| Formula | System | Functional | Remark | Quadrupole coupling C_Q of ⁶⁷Zn [MHz] |
|---|---|---|---|---|
| non-crystalline Ga-Zn oxide of metal composition Ga:Zn = 1:5 | Zn atom (bonded to 4 O at 1.88 to 2.06 Å), defect-free, melt-quenched sample 5 | HSE06 on r2SCAN geometries | such values missed their lab check; a learned potential made the glass | 22.9 |
| amorphous In-Ga-Zn-O (In:Ga:Zn = 2:1:2) | Zn atom (bonded to 4 O; 1.92 Å from the defect) at an O vacancy (charge +2; the missing O was bonded to 1 In and 3 Zn; nearest metals Zn at 1.9 Å, Zn at 2.4 Å, Zn at 2.4 Å, In at 2.6 Å and Zn at 3.1 Å) | HSE06 on r2SCAN geometries | such values missed their lab check; a learned potential made the glass | 27.5 |